First-principles data

Task: estimate the HSE06-D3(BJ)//r²SCAN+rVV10 result for the etch step (*O)SiF3 + CH3F(g) → *OCH3 + SiF4(g) (CH3F breaking the last Si-O back bond; once the site has reacted with 1 HF) on a-SiO2 (4.1 F/nm²) (at the Si atom initially coordinated to three F at 1.56, 1.57 and 1.57 Å and one O at 1.61 Å, breaking the 1.61 Å bond, 1.45 nm² supercell) (remark: not checked against measurements; one patch of a glass that a learned potential made; one site of one small amorphous model; the surface is metastable, as it has a lower form).
Answer: binding energy of the reactant to the surface (negative if bound) -0.12 eV, energy of the separated products relative to the separated reactants -0.02 eV, reaction energy from separated reactants to separated products at the most favorable site found -0.28 eV and final-state energy relative to the separated reactants (products still adsorbed) -0.39 eV

Task: estimate the rev-vdW-DF2//r²SCAN+rVV10 result for the etch step (*Si)(*SiH)2SiH + H2(g) → (*SiH)2SiH2 + *SiH (H2 breaking the Si-Si back bond) on H-terminated Si(110) (one H per surface Si atom) (1.25 nm² slab model) (remark: not checked against measurements).
Answer: binding energy of the reactant to the surface (negative if bound) -0.04 eV and energy change on forming the product from the separated reactants 0.43 eV